{"compound": "amorphous Si0.89Al0.11OxNy (N/(N+O) = 0.39)", "method": "r²SCAN", "remark": "a learned potential made the glass", "ε(0)": 6.12}
{"compound": "amorphous In2O3-SiO2-SnO2 (39.2 mol% SiO2 and 21 mol% SnO2, balance In2O3)", "method": "r²SCAN+rVV10", "remark": "a learned potential made the glass", "ρ [g/cm³]": 5.603, "modulus of elasticity in tension [GPa]": 101, "average cation coordination": 5.21, "average bond distance [Å]": 2.028, "formation energy [eV per atom]": -2.13}
{"compound": "amorphous Ge10In19S6Te65", "method": "r²SCAN with HSE06's shift", "remark": "a learned potential made the glass; this method failed a lab check: Tauc gap, between like materials", "calculated Tauc bandgap E_g [eV]": 0.693}
{"compound": "amorphous In0.82Ga0.1Ge0.08O1.54", "method": "r²SCAN with HSE06's shift", "remark": "a learned potential made the glass", "refractive index n at λ = 633 nm": 2.091}
{"compound": "amorphous Si0.64Al0.31Ca0.05OxNy (N/(N+O) = 0.58)", "method": "r²SCAN+rVV10", "remark": "a learned potential made the glass", "ρ [g/cm³]": 2.932, "modulus of elasticity in tension [GPa]": 182, "average cation coordination": 4.19, "average bond distance [Å]": 1.808, "formation energy [eV per atom]": -1.91}
{"compound": "amorphous Si0.66Zr0.19La0.15OxNy (N/(N+O) = 0.35)", "method": "r²SCAN with HSE06's shift", "remark": "a learned potential made the glass", "calculated Tauc bandgap E_g [eV]": 4.30, "refractive index n at λ = 633 nm": 1.938}
{"compound": "amorphous P2O5/Al2O3-doped SiO2 (8.7 mol% P2O5 and 6.9 mol% Al2O3)", "method": "r²SCAN with HSE06's shift", "remark": "a learned potential made the glass", "calculated Tauc bandgap E_g [eV]": 7.46, "refractive index n at λ = 633 nm": 1.486}
{"compound": "amorphous SnO2-Ga2O3-GeO2 (15.6 mol% Ga2O3 and 13.9 mol% GeO2, balance SnO2)", "method": "r²SCAN with HSE06's shift", "remark": "a learned potential made the glass", "refractive index n at λ = 633 nm": 2.025}